Task: estimate the r²SCAN+rVV10 result for NpGeTe (I4/mmm).
Answer: D_calc 9.54 g cm⁻³, energy relative to competing phases 62 meV/atom, cohesive energy of the solid 4.67 eV per atom and D(E_F) 0.45 per eV per atom

When TlFeS2 (raguinite) is measured, the density is 6.4 g/cm³.
Q: What does DFT-r2SCAN give for TlFeS2 (Ima2)?
A: The D_calc is 5.44 g cm⁻³, the energy relative to competing phases is 25 meV/atom and the cohesive energy of the solid is 3.72 eV per atom.

Q: What does DFT-PBE give for HfGa4 (P4/nmm)?
A: The D_calc is 8.54 g cm⁻³, the energy relative to competing phases is 11 meV/atom, the cohesive energy of the solid is 3.67 eV per atom and the D(E_F) is 0.32 per eV per atom.

Q: What does DFT-r2SCAN give for SrCa(CO3)2 (R-3)?
A: The D_calc is 3.10 g cm⁻³, the energy relative to competing phases is 22 meV/atom and the cohesive energy of the solid is 6.04 eV per atom.

Q: What does DFT-PBE give for LiBe3F7 (R3)?
A: The D_calc is 2.45 g cm⁻³, the energy relative to competing phases is 114 meV/atom and the cohesive energy of the solid is 5.00 eV per atom.

Q: What does DFT-r2SCAN give for BaCu2As2 (I4/mmm)?
A: The D_calc is 6.61 g cm⁻³, the energy relative to competing phases is 7 meV/atom, the cohesive energy of the solid is 3.73 eV per atom and the D(E_F) is 0.48 per eV per atom.

Task: estimate the DFT-r2SCAN result for Ni8H (Fm-3m).
Answer: D_calc 9.05 g cm⁻³, energy relative to competing phases 29 meV/atom, cohesive energy of the solid 4.37 eV per atom and D(E_F) 1.29 per eV per atom

Measurements on LiSrAlF6 (trigonal, P-31c) find a density of 3.45 g/cm³ (300 K).
Q: What does DFT-r2SCAN give for LiSrAlF6 (P6322)?
A: The D_calc is 3.43 g cm⁻³, the energy relative to competing phases is -4 meV/atom and the cohesive energy of the solid is 5.23 eV per atom.

Q: What does r²SCAN+D4 give for Zn2Sc2(CN2)5 (P-1)?
A: The D_calc is 3.10 g cm⁻³.

Task: estimate the DFT-r2SCAN result for Mn4PbSb3 (Cmcm).
Answer: D_calc 7.45 g cm⁻³, energy relative to competing phases 33 meV/atom, cohesive energy of the solid 3.07 eV per atom and D(E_F) 0.39 per eV per atom

Q: What does DFT-r2SCAN give for SiO2N (R3)?
A: The D_calc is 2.10 g cm⁻³ and the cohesive energy of the solid is 6.04 eV per atom.

Task: estimate the DFT-PBE result for AgHgInI6 (C2).
Answer: D_calc 2.52 g cm⁻³ and cohesive energy of the solid 1.82 eV per atom

Q: What does DFT-PBE give for LaPdAuIn2 (P4/nmm)?
A: The D_calc is 9.22 g cm⁻³, the energy relative to competing phases is 60 meV/atom, the cohesive energy of the solid is 3.74 eV per atom and the D(E_F) is 0.78 per eV per atom.

Q: What does DFT-r2SCAN give for Cs2Fe2O3Se (R-3c)?
A: The D_calc is 4.59 g cm⁻³, the energy relative to competing phases is 10 meV/atom and the cohesive energy of the solid is 4.29 eV per atom.

Task: estimate the DFT-PBE result for ErTmPdPt (F-43m).
Answer: D_calc 12.78 g cm⁻³, energy relative to competing phases 29 meV/atom and D(E_F) 0.55 per eV per atom

In experiments on ErAgTe2 (P3m1), the density is 7.8 g/cm³ (trigonal, CuScS2 type, single crystal, X-ray).
Task: estimate the optB86b-vdW result for ErAgTe2 (P3m1).
Answer: D_calc 7.12 g cm⁻³ and energy relative to competing phases 48 meV/atom

Task: estimate the r²SCAN+U result for KCrF6 (R-3).
Answer: D_calc 3.09 g cm⁻³ and energy relative to competing phases -51 meV/atom

Task: estimate the DFT-r2SCAN result for SrCo2H6 (P-31m).
Answer: D_calc 4.28 g cm⁻³, energy relative to competing phases 10 meV/atom, cohesive energy of the solid 3.08 eV per atom and D(E_F) 0.04 per eV per atom

Task: estimate the DFT-r2SCAN result for Zr4C3N (Pm-3m).
Answer: D_calc 6.72 g cm⁻³, energy relative to competing phases -21 meV/atom, cohesive energy of the solid 7.58 eV per atom and D(E_F) 0.19 per eV per atom

Task: estimate the DFT-r2SCAN result for TiCuGa (P63/mmc).
Answer: D_calc 6.99 g cm⁻³, energy relative to competing phases -27 meV/atom, cohesive energy of the solid 4.19 eV per atom and D(E_F) 0.61 per eV per atom

Task: estimate the DFT-PBE result for Pd2VGa (I4/mmm).
Answer: D_calc 9.33 g cm⁻³, energy relative to competing phases 91 meV/atom, cohesive energy of the solid 4.24 eV per atom and D(E_F) 1.01 per eV per atom

Q: What does DFT-r2SCAN give for Na2ZnSn5 (C2)?
A: The D_calc is 5.16 g cm⁻³ and the cohesive energy of the solid is 2.66 eV per atom.

Experimentally, Cu2FeSiS4 (orthorhombic, Pmn21) has a density of 3.85 g/cm³ (calculated from X-ray cell).
Q: What does DFT-r2SCAN give for Cu2FeSiS4 (P-4m2)?
A: The D_calc is 3.91 g cm⁻³, the cohesive energy of the solid is 4.04 eV per atom and the D(E_F) is 0.429 per eV per atom.

Q: What does r²SCAN+U give for Sr3MgCoO6 (R-3c)?
A: The D_calc is 5.20 g cm⁻³ and the energy relative to competing phases is -28 meV/atom.